First-principles data

Task: estimate the optB86b-vdW on r²SCAN geometries result for interstitial Zn in MoC (space group P-6m2) (remark: not checked against measurements).
Answer: solution energy of Zn relative to bulk Zn 6.64 eV

Task: estimate the PBEsol on r²SCAN geometries result for bismuth at the silicon position (BiSi) in hexagonal TaSi2 (space group No. 180) (rich limits set by the pure elements or spontaneous vacancies, ignoring other compounds) (remark: not checked against measurements).
Answer: defect formation energy of dissolved Bi, Ta-rich chemical potentials, bulk Bi reference 2.52 eV and defect formation energy of dissolved Bi, Si-rich chemical potentials, bulk Bi reference 3.39 eV

Task: estimate the r²SCAN result for bismuth at the silicon position (BiSi) in cubic CoSi2 (space group No. 225) (remark: not checked against measurements).
Answer: solution energy of Bi relative to bulk Bi and bulk Si 3.46 eV

Task: estimate the r²SCAN on r²SCAN+rVV10 geometries result for one triplet O2 molecule in glassy ZrO2 (at one cell's lowest site, centred 1.36 Å from the nearest atom of the undisturbed glass, closest contact O to Zr 2.32 Å) (remark: not checked against measurements; a learned potential made the glass; bonds of the glass change; the search can miss sites where the gas takes an electron or reacts; the gas is partly an ion, which semilocal DFT favours; some of the gas's spin passes to the glass).
Answer: E_sol (vs. free gas, < 0 if bound) 1.20 eV

Q: What does PBEsol on r²SCAN geometries give for Au on Ni's site in NiSi2 (space group Fm-3m) (rich limits set by the pure elements or spontaneous vacancies, ignoring other compounds) (remark: not checked against measurements)?
A: The defect formation energy of dissolved Au, Ni-rich chemical potentials, bulk Au reference is 2.58 eV and the defect formation energy of dissolved Au, Si-rich chemical potentials, bulk Au reference is 1.22 eV.

Task: estimate the optB86b-vdW on r²SCAN geometries result for Zn on C's site in Ta2AlC (space group P63/mmc) (remark: not checked against measurements).
Answer: Zn impurity formation energy, referenced to bulk Zn and diamond 5.36 eV

Task: estimate the PBEsol on rescaled r²SCAN geometries result for a fluorine interstitial defect (F_i) in hexagonal NbN (space group No. 187) (most stable site, F next to 3 Nb and 6 N, F taken from HF with release of H2) (remark: not checked against measurements).
Answer: E_sol (no ZPE) 3.74 eV and zero-point-corrected dissolution energy (zero-point term from r²SCAN) 3.74 eV

Q: What does r²SCAN give for interstitial Ga in amorphous ZrO2 (charge +1, Fermi level at mid-gap, mean over cells' lowest sites) (remark: not checked against measurements; a learned potential made the glass)?
A: The solution energy referenced to bulk Ga is 0.31 eV and the solution energy with a gas-phase Ga atom as reference is -2.53 eV.

Q: What does optB86b-vdW on r²SCAN geometries give for beryllium at the carbon position (BeC) in cubic TaC (space group No. 225) (remark: not checked against measurements)?
A: The Be impurity formation energy, referenced to bulk Be and diamond is 1.85 eV.

Task: estimate the r²SCAN result for C trapped at a vacancy of Zr in ZrB2 (space group P6/mmm) (C next to 3 B, host B displaced off the lattice sites, including the vacancy's formation, C taken from diamond, removed Zr referred to the pure element) (remark: not checked against measurements).
Answer: E_sol (no ZPE) 8.66 eV

Q: What does RPBE on r²SCAN geometries give for Ni on N's site in Ta4N5 (space group I4/m) (the lowest of the inequivalent sites) (remark: not checked against measurements)?
A: The Ni impurity formation energy, referenced to bulk Ni and N2 is 2.60 eV.

Q: What does RPBE on r²SCAN geometries give for interstitial V in amorphous Hf41Si11N48 (relaxed from the largest voids, mean over sites) (remark: not checked against measurements; a learned potential made the glass)?
A: The solution energy referenced to bulk V is 0.64 eV.

Q: What does r²SCAN give for aluminum at the silicon position (AlSi) in cubic RuSi (space group No. 221) (remark: not checked against measurements)?
A: The solution energy of Al relative to bulk Al and bulk Si is -0.89 eV.

Q: What does RPBE on r²SCAN geometries give for nickel at the titanium position (NiTi) in orthorhombic TiSi (space group No. 62) (rich limits set by the pure elements or spontaneous vacancies, ignoring other compounds) (remark: not checked against measurements)?
A: The defect formation energy of dissolved Ni, Ti-rich chemical potentials, bulk Ni reference is 2.13 eV and the defect formation energy of dissolved Ni, Si-rich chemical potentials, bulk Ni reference is 0.65 eV.

Task: estimate the r²SCAN result for interstitial In in amorphous Y2O3 (charge +3, Fermi level at mid-gap, mean over cells' lowest sites) (remark: not checked against measurements; a learned potential made the glass).
Answer: solution energy referenced to bulk In 0.41 eV and solution energy with a gas-phase In atom as reference -1.99 eV

Q: What does r²SCAN give for an extra Rh atom in amorphous Al2SiO5 (charge +3, Fermi level at mid-gap, mean over cells' lowest sites) (remark: not checked against measurements; a learned potential made the glass)?
A: The solution energy referenced to bulk Rh is 6.05 eV and the solution energy with a gas-phase Rh atom as reference is 0.64 eV.

Task: estimate the r²SCAN result for platinum at the silicon position (PtSi) in orthorhombic ZrSi2 (space group No. 63) (the lowest of the inequivalent sites) (remark: not checked against measurements).
Answer: solution energy of Pt relative to bulk Pt and bulk Si -1.09 eV

Q: What does RPBE on r²SCAN geometries give for a magnesium interstitial defect (Mg_i) in cubic Ni3Si (space group No. 221) (remark: not checked against measurements; it pushes an atom of Ni off its site)?
A: The solution energy of Mg relative to bulk Mg is 3.51 eV.

Task: estimate the r²SCAN result for a boron interstitial defect (B_i) in tetragonal Ti2CN (space group No. 141) (most stable site, B next to 1 N and 2 C and 1 Ti, B taken from B2H6 with release of H2) (remark: not checked against measurements).
Answer: E_sol (no ZPE) 3.87 eV and heat of solution with zero-point correction 3.58 eV

Q: What does PBEsol on r²SCAN geometries give for interstitial W in amorphous Ta3N5 (charge +6, Fermi level at mid-gap, mean over cells' lowest sites) (remark: not checked against measurements; a learned potential made the glass; the glass settled further in some cells; this method may prefer other sites)?
A: The solution energy referenced to bulk W is -4.16 eV and the solution energy with a gas-phase W atom as reference is -13.31 eV.

Q: What does r²SCAN+rVV10 give for one CH4 molecule in glassy TiSi2O6 (at one cell's lowest site, centred 3.04 Å from the nearest atom of the undisturbed glass, closest contact H to O 2.56 Å) (remark: not checked against measurements; a learned potential made the glass)?
A: The E_sol (vs. free gas, < 0 if bound) is -0.33 eV and the zero-point energy correction to the solution energy is 0.06 eV.

Q: What does r²SCAN give for a ruthenium interstitial defect (Ru_i) in hexagonal TaN (space group No. 189) (remark: not checked against measurements; may not be converged with the cell's size)?
A: The solution energy of Ru relative to bulk Ru is 7.82 eV.

Task: estimate the PBEsol on r²SCAN geometries result for calcium at the silicon position (CaSi) in orthorhombic Ni2Si (space group No. 62) (rich limits set by the pure elements or spontaneous vacancies, ignoring other compounds) (remark: not checked against measurements).
Answer: defect formation energy of dissolved Ca, Ni-rich chemical potentials, bulk Ca reference 1.06 eV and defect formation energy of dissolved Ca, Si-rich chemical potentials, bulk Ca reference 2.93 eV

Task: estimate the r²SCAN+rVV10 on r²SCAN geometries result for an extra Ir atom in densified amorphous SiO2 (charge +1, Fermi level at mid-gap, mean over cells' lowest sites) (remark: not checked against measurements; the glass is a bond-switching model).
Answer: solution energy referenced to bulk Ir 5.62 eV and solution energy with a gas-phase Ir atom as reference -1.95 eV

Q: What does r²SCAN give for a chlorine interstitial defect (Cl_i) in cubic Nb (space group No. 229) (most stable site, Cl next to 6 Nb, Cl taken from HCl with release of H2) (remark: not checked against measurements)?
A: The E_sol (no ZPE) is 1.62 eV and the heat of solution with zero-point correction is 1.64 eV.

Task: estimate the r²SCAN result for interstitial Ta in amorphous Ti35Al15N50 (relaxed from the largest voids, mean over sites) (remark: not checked against measurements; a learned potential made the glass; an estimate, as the glass settled further at some sites).
Answer: solution energy referenced to bulk Ta 0.38 eV

Q: What does optB86b-vdW on r²SCAN geometries give for lithium at the rhodium position (LiRh) in orthorhombic RhSi (space group No. 62) (rich limits set by the pure elements or spontaneous vacancies, ignoring other compounds) (remark: not checked against measurements)?
A: The defect formation energy of dissolved Li, Rh-rich chemical potentials, bulk Li reference is 1.49 eV and the defect formation energy of dissolved Li, Si-rich chemical potentials, bulk Li reference is -0.08 eV.

Q: What does RPBE on r²SCAN geometries give for interstitial Pd in amorphous Ni50Ta50 (relaxed from the largest voids, mean over sites) (remark: not checked against measurements; a learned potential made the glass)?
A: The solution energy referenced to bulk Pd is 0.22 eV and the E_sol at the saddle point of the easiest hop, referenced to bulk Pd is 1.80 eV.

Task: estimate the r²SCAN result for a helium interstitial defect (He_i) in cubic Pd (space group No. 225) (most stable site, He next to 6 Pd, He taken from He gas) (remark: not checked against measurements; run without spin, though r2SCAN would give the crystal moments).
Answer: E_sol (no ZPE) 3.68 eV and heat of solution with zero-point correction 3.77 eV

Task: estimate the RPBE on r²SCAN geometries result for Si on Ti's site in RuTi (space group Pm-3m) (rich limits set by the pure elements or spontaneous vacancies, ignoring other compounds) (remark: not checked against measurements).
Answer: defect formation energy of dissolved Si, Ru-rich chemical potentials, bulk Si reference -1.64 eV and defect formation energy of dissolved Si, Ti-rich chemical potentials, bulk Si reference -0.16 eV

Q: What does HSE06 on r²SCAN geometries give for interstitial Co in amorphous Ge2As3Se5 (charge 0, mean over cells' lowest sites) (remark: not checked against measurements; a learned potential made the glass; the guest binds to a flaw of the glass in some cells; the glass settled further in some cells)?
A: The solution energy with a gas-phase Co atom as reference is -3.27 eV.

Q: What does r²SCAN give for cobalt at the aluminum position (CoAl) in cubic ScAl (space group No. 221) (rich limits set by the pure elements or spontaneous vacancies, ignoring other compounds) (remark: not checked against measurements)?
A: The defect formation energy of dissolved Co, Sc-rich chemical potentials, bulk Co reference is -0.94 eV and the defect formation energy of dissolved Co, Al-rich chemical potentials, bulk Co reference is 0.04 eV.